Calculated properties

We ran DFT (r2SCAN) on As_Mg in ordered Mg₀.₂₅Zn₀.₇₅Se (P4̄3m, no. 215) (an ordered alloy) and found that its As–Se nearest-neighbour bond length for charge +2 is 2.52 Å, its As off-site displacement, q = +2 is 0.01 Å, its As–Se nearest-neighbour bond length for charge 0 is 2.60 Å, its As off-site displacement, q = 0 is 0.66 Å, its As–Zn nearest-neighbour bond length for charge -1 is 2.44 Å and its As off-site displacement, q = -1 is 0.82 Å.